LAK on r2SCAN geometries predicts that an O atom (bonded to 1 Ga and 2 Zn; 3.40 Å from the defect) at an O vacancy holding one H (charge -1; as H on metal; the missing O was bonded to 1 In and 2 Ga; nearest metals Ga at 1.6 Å, Ga at 1.8 Å, In at 2.3 Å, Zn at 3.2 Å and Zn at 3.2 Å) in reduced-density amorphous InGaZnO$_{4}$ (ρ = 4.75 g cm⁻³) (remark: such values missed their lab check; a learned potential made the glass; metals trap two of the electrons, and in HSE06 such forms are almost never as stable as charge +1) has a ¹⁷O quadrupolar coupling constant C_Q of 4.79 MHz.
ωB97M-V/C-PCM//B3LYP-D4 with no outer waters predicts that the reaction [Zn(C$_{3}$H$_{4}$N$_{2}$)(H$_{2}$O)$_{5}$]²⁺ + C$_{3}$H$_{4}$N$_{2}$ ⇌ [Zn(C$_{3}$H$_{4}$N$_{2}$)$_{2}$(H$_{2}$O)$_{4}$]²⁺ + H$_{2}$O in aqueous solution (ligand, in any protonation state: imidazole) (remark: the same calculation in ωB97M-V/SMD missed its lab check) has a log stability constant (log₁₀ K) at 25 °C of 6.2.
rev-vdW-DF2//r2SCAN+rVV10 gives the reaction Mo(cht)(CO)3 → Mo(cht)(CO)2* + CO* (Mo(cht)(CO)3 = tricarbonyl(cycloheptatriene)molybdenum) at a full inhibitor layer of acetylacetone (enol) (bound by Hacac → C5H7O2* + ½ H2; 3.3 per nm²) on clean Mo(110) (1.54 nm² surface unit cell) (remark: not checked against measurements; from a constrained structure, not a true saddle) a ΔE$_{TS}$ (vs. separated reactants) of 3.32 eV, an E$_{a}$ from the adsorbed state of 3.90 eV and an increase in TS energy caused by the inhibitor, relative to the uninhibited surface, each at its best site of 8.26 eV.
HSE06 on r2SCAN+rVV10 geometries gives monoclinic (P21/c) HfO2 with W on 6.25% of the cation sites and compensating vacancies on 3.12% of the cation sites (stress-free, one quasi-random Hf29W2O64 cell) (remark: not checked against measurements) a computed band gap (counting any defect levels) of 3.81 eV.
PBE0-D3(BJ)//ωB97X-D3(BJ) gives the gas-phase dissociative electron attachment e⁻ + FeCpMe(CO) → FeMe(CO)⁻ + Cp (remark: not checked against measurements) a thermodynamic threshold energy at 0 K of 1.99 eV.
optB88-vdW//rev-vdW-DF2 predicts that the surface reaction CH$_{3}$CH(O)CH$_{2}$NCH$_{2}$* → CH$_{3}$CH(O)CH$_{2}$NCH* + H* on the Ni-terminated δ-Ni$_{2}$Si(100) surface (axes b < a < c) (remark: not checked against measurements) has an energy change of the surface reaction, each species adsorbed on its own of 0.16 eV.
HSE06 (relaxed in HSE06) gives a-InGaZnO (In:Ga:Zn = 2:1:2) with one O atom replaced by N (O site coordinated by one Ga (1.94 Å), two Zn (1.98, 1.99 Å) and one In (2.22 Å) in the pristine host) (remark: a learned potential made the glass; not checked against measurements, and a related check on crystals missed; one site in one model) a ΔE for filling V_O with ½N$_{2}$ (q = 0 → -1, E$_{F}$ = E$_{CBM}$, negative if favorable) of -0.21 eV.
HISS + transition-state theory with r2SCAN prefactors gives a V_O filled by two H in amorphous In-Zn-O, In:Zn = 1:3 (mean value over the sites) (remark: a learned potential made the glass; not checked against measurements; in r2SCAN it would probably ionise first at some sites; a larger cell would probably lower r2SCAN's barrier at most sites) a log10(Γ/s⁻¹) of the minimum-barrier 2 H(metal) → H$_{2}$ transition, q = 0, T = 100 °C of -5.1, a log10(Γ/s⁻¹) of the minimum-barrier 2 H(metal) → H$_{2}$ transition, q = 0, T = 250 °C of 0.1 and a log10(Γ/s⁻¹) of the minimum-barrier 2 H(metal) → H$_{2}$ transition, q = 0, T = 400 °C of 3.1.
scalar-relativistic r2SCAN gives an isolated system of one neutral rubidium atom and one neutral mercury atom (classical trajectories on the repulsive branch of the lowest potential curve found, Hg impinging on stationary Rb, laboratory impact energy) (remark: not checked against measurements) a stopping cross section due to elastic nuclear collisions at 335 eV of 758 eV Å², a stopping cross section due to elastic nuclear collisions at 1004 eV of 1450 eV Å², a stopping cross section due to elastic nuclear collisions at 3347 eV of 2760 eV Å² and a stopping cross section due to elastic nuclear collisions at 10041 eV of 4530 eV Å².
r2SCAN-D4/SMD//B3LYP-D4 predicts that the aqueous-phase reaction between Si(NH$_{2}$)$_{3}$(NHSiH$_{3}$) and H$_{3}$PO$_{4}$ giving Si(NH$_{2}$)$_{2}$(NHSiH$_{3}$)(OP(O)(OH)$_{2}$) and NH$_{3}$ (undissociated species, c = 1 mol/L, pure H2O as implicit solvent only) (remark: checked against only a few measurements) has a change in Gibbs energy on reaction at 25 °C of -83.0 kJ mol⁻¹.
DFT-r2SCAN predicts that polar orthorhombic ZrO$_{2}$ whose cation sites are 3.12% La and 3.12% Gd, with 1.56% of the O sites vacant to compensate (no applied stress, one quasirandom Zr$_{30}$LaGdO$_{63}$ supercell, single-domain homogeneous reversal, Pbcm-mediated, O crossing from one side of the cation planes to the other) (remark: the same calculation in r2SCAN+rVV10 missed its lab check; real films switch at far lower fields) has an intrinsic coercive field from max. dE/dP along the path, forward switching of 14.8 MV/cm and an intrinsic coercive field from the maximum slope of the switching path, backward of 15.0 MV/cm.
ωB97M-V/SMD//B3LYP-D4 predicts that the aqueous cleavage of the Si-N bond of Si(OH)3-NHSiH3 (a cluster model of silicon nitride) by HO2⁻ (keeping its O-O bond) (3 added explicit waters, c(etchant) = 1 mol/L, along the associative path) (remark: this method missed its lab check; ωB97M-V's Si-N barriers are far below those from measured etch rates) has an electronic part (gas phase) of the Gibbs activation barrier at 25 °C of 37.2 kJ mol⁻¹, a ΔΔG‡_solv (continuum model, 25 °C) of 8.6 kJ mol⁻¹, a ΔZPE term of the free-energy barrier ΔG‡ at 25 °C of -2.5 kJ mol⁻¹, a thermal enthalpy part of the Gibbs energy barrier at 25 °C of -5.8 kJ mol⁻¹ and a −TΔS contribution to ΔG‡ at 25 °C of 14.4 kJ mol⁻¹.
a mean-field microkinetic model on rev-vdW-DF2 (worse than guessing on published processes) predicts that thermal ALD of Ru on Ru(0001) from Ru(dmbd)(CO)3, then O2 (doses: 10 Pa for 2 s then 100 Pa for 10 s, with 5 s purges, dmbd: 2,3-dimethylbutadiene) (remark: this model missed its lab check; the model has no sink for the precursor's carbon, so any that stays limits growth; rests on which adsorbates are assumed to crowd each other; the precursor may go on decomposing, so the real window may end far lower; the film may be impure; the window has gaps) has an ALD window lower temperature limit, 50–400 °C scan of 175 °C.
PW6B95-D3(BJ)//ωB97X-D3(BJ) (ωB97X-V for some structures) gives the gas-phase reaction Ru(C2H5)Cp(CO)2 + Si(NH2)4 → Ru(NHSi(NH2)3)(C2H5)(CO)2 + CpH (second reactant: a molecular model of an amino group; surface modeled: silicon nitride) (remark: not checked against measurements; the new group bends back onto the metal, which a surface may not allow) an enthalpy change from reactants to products at 298 K of 112.8 kJ mol⁻¹.
r2SCAN-D4/SMD//B3LYP-D4 gives the aqueous reaction H3PO4 + Hf(OH)3(OHfF(OH)2) → P(O)(OH)2(OHfF(OH)2) + Hf(OH)4 (undissociated molecules at 1 mol/L in pure water, no explicit solvent) (remark: checked against only a few measurements) a change in Gibbs energy on reaction at 25 °C of -11.3 kJ mol⁻¹.
PBE0-D3(BJ)//ωB97X-D3(BJ) gives the gas-phase dissociative electron attachment e⁻ + SiF(OEt) → Si(OEt)⁻ + F (remark: not checked against measurements) a thermodynamic threshold energy at 0 K of 5.74 eV.
rev-vdW-DF2//r2SCAN+rVV10 gives the reaction N-H* + Mo(NMe2)4 → N-Mo(NMe2)3* + HNMe2 (Mo(NMe2)4 = tetrakis(dimethylamido)molybdenum) on β-Si$_{3}$N$_{4}$(0001) with mixed OH/NH termination (6.0 and 6.0 groups per nm², respectively) (1.50 nm² surface unit cell) (remark: not checked against measurements; other bonds change too; the product isn't quite the equation's; the slab has a lower form) a reaction energy between isolated reactants and isolated products of 0.06 eV.
transition-state theory on optB88-vdW//r2SCAN+rVV10 predicts that the reaction HfCp(NMe2)3 → C11H22HfN3* + H* (by C-H scission; HfCp(NMe2)3 = (cyclopentadienyl)tris(dimethylamido)hafnium) at a full inhibitor layer of butyl(dimethylamino)dimethylsilane (bound by SiMe2(nBu)(NMe2) → SiC8H20N* + ½ H2; 1.3 per nm²), less one molecule per cell, on clean Cu(111) (surface cell area 1.48 nm², p = 10 Pa) (remark: not checked against measurements; with estimated vibrations) has an activation energy for reaction out of the adsorbed state from the Arrhenius equation at 250 °C of 0.60 eV, a log10 of the forward rate constant from the adsorbed state (s⁻¹) at 250 °C of 7.0, a decadic logarithm of the reverse reaction rate constant, k in s⁻¹, at 250 °C of 11.4 and a log10 of the reaction probability at 250 °C of -0.2.
TASK on r2SCAN+rVV10 geometries gives a shorted capacitor of wurtzite Al0.67Sc0.33N (0001) between Pt(111) electrodes (8 cation planes thick, ordered alloy with zigzag chains of the rarer cation, fcc Pt strained to fit the film, abrupt single-domain model, with 1/3 N removed for each outermost cation at its top interface, polarized away from the top interface) (remark: not checked against measurements) an electric field across the film thickness (negative when opposing the polarisation) of 3.8 MV/cm.
optB88-vdW//r2SCAN+rVV10 gives tetrakis(dimethylamido)hafnium adsorbed on OH-covered m-HfO$_{2}$($\bar{1}$11) (terminal hydroxyls: 2.3 nm⁻², bridging hydroxyls: 2.3 nm⁻²) (1.31 nm² surface unit cell) (remark: not checked against measurements) a molecular E$_{ads}$, negative for exothermic adsorption of -2.79 eV.
r2SCAN + a Boltzmann size-effect model gives L10 TiGa ((101) single crystal, in-plane transport perpendicular to [010], fully diffuse surface scattering (p = 0)) (remark: not checked against measurements; its bulk resistivity comes from a calculation that missed its lab check) a resistivity of a 5 nm wide square wire at 295 K of 46.6 uOhm cm, a resistivity of a 10 nm wide square wire at 295 K of 33.4 uOhm cm and a resistivity of a 20 nm wide square wire at 295 K of 26.6 uOhm cm.
r2SCAN+rVV10//rev-vdW-DF2 gives the reaction Ti(NH2)I2* → TiI2* + NH2* on N/Ti-terminated TiN(100) (remark: the same calculation in rev-vdW-DF2 missed its lab check) an activation barrier relative to the adsorbed reactant of 1.37 eV.
binary-encounter-Bethe (BEB) theory on Hartree-Fock orbitals with an ωB97M-V threshold gives gaseous P(OMe)3 (name: trimethoxyphosphine) (remark: not checked against measurements) a Maxwellian electron-impact ionization rate coefficient at T$_{e}$ = 2 eV of 2.7e-16 m³/s, a Maxwellian electron-impact ionization rate coefficient at T$_{e}$ = 3 eV of 2.2e-15 m³/s, a Maxwellian electron-impact ionization rate coefficient at T$_{e}$ = 5 eV of 1.5e-14 m³/s and a Maxwellian electron-impact ionization rate coefficient at T$_{e}$ = 10 eV of 8.9e-14 m³/s.
B2GP-PLYP-D3(BJ)//ωB97X-D3(BJ) gives the C⁺ + OH + 2e⁻ product channel in the electron ionization of gas-phase C(OH) (remark: not checked against measurements) a thermodynamic threshold energy at 0 K of 16.77 eV.